First-principles data

Formula  Space group  Case  Theory  Remark  Result
ZnSnSb2 (zinc tin antimonide)  No. 122  (1 1 0) facet, t_film = 9.0 Å  GGA-PBE  -  average nearest-neighbour interatomic distance 2.714 Å; height difference between the highest and lowest nuclei in the film 7.383 Å; shortest interatomic distance 2.643 Å
WZrS4  -  two-dimensional crystal  GGA-PBEsol  -  density of states N(E) averaged over approximately EF ± 0.4 eV 0.492 states/eV per atom; average in-plane Young's modulus Y2D 85.58 N/m
Ru2CoNi  Pmmm  (110) surface, 6.3 Å film  GGA-PBEsol  doubtful  net magnetization 0.25 μB/atom
BiSb3Se3Te3  No. 8  neutral bismuth-on-selenium antisite defect (next to 3 Bi and 3 Sb), 30-atom supercell, elemental reference states  SevenNet-l3i5+D3(BJ) (machine-learned potential)  -  ΔEf 1.40 eV
MoWSe2Te2  No. 187  neutral tellurium-on-tungsten antisite defect, 24-atom supercell, elemental reference states  vdW-DF-cx  doubtful: it includes the strain energy of another functional's geometry  ΔEf 4.32 eV
SnTaS2  No. 194  neutral tantalum-site vacancy, calculated in a cell of 32 atoms  r²SCAN  doubtful: the k-mesh, or the interpolation on it, may be too coarse  density of states N(E) averaged over approximately EF ± 0.4 eV 0.304 states/eV per atom
TaMoS2Se2  P3m1  Al substituting for Mo, 1 in 4  LDA  -  density of states N(E) averaged over approximately EF ± 0.4 eV 0.588 states/eV per atom
NiPtFe2  No. 12  -  PET-OMat-S (machine-learned potential)  -  G_VRH 77.49 GPa; Young's modulus (Voigt–Reuss–Hill average) 201.3 GPa; Hill-averaged Poisson ratio 0.299; speed of sound (longitudinal, polycrystalline) 4.756 km s⁻¹; speed of sound (shear waves, polycrystal) 2.546 km s⁻¹; θD from elastic constants 362.9 K
TiNbGa2  Pmmm  (110) surface, 9.1 Å film  PW91  -  calculated bandgap energy 0.00 eV
ZrO2 (zirconia)  -  film with its surfaces parallel to the (001) planes, thickness ≈ 14 Å  LDA  -  ionization potential (IP) 6.28 eV
TiO2 (titanium dioxide)  -  film with its surfaces parallel to the (101) planes, ≈10 Å thick, O → Se substitution at the outermost O sites  LDA  -  ionization potential (IP) 6.49 eV
Zn3Cd2S3Se2  No. 8  phosphorus replacing sulfur (next to 4 Zn), 1 out of 9  GGA-PBE  -  a 7.003 Å; cell parameter along the b axis 4.042 Å; c 16.93 Å; average bond length at the dopant site (4 nearest neighbors) 2.361 Å; volume change per atom 0.126 %
Zn2MgO3 (0 1 0)  No. 44  t_film = 19.6 Å  HSE06@PBE  -  ionization potential (IP) 7.63 eV
GaIn3Hg2Se8  No. 5  -  GGA-PBEsol  -  directional harmonic mean hole mass ⟨1/mh*⟩⁻¹ 0.172 mₑ; formation energy referenced to the I-4 phases of HgIn2Se4 and HgGa2Se4 3.167 meV per atom
Mo2W (0 0 1)  No. 69  t_film = 6.7 Å  LDA (VWN)  -  density of states N(E) averaged over approximately EF ± 0.2 eV 0.975 states/eV per atom
ReNCl4  I4  neutral Cl vacancy, 24-atom cell, from the pure elements  SevenNet-0 (machine-learned potential)  doubtful: it includes the strain energy of another functional's geometry  ΔEf 0.52 eV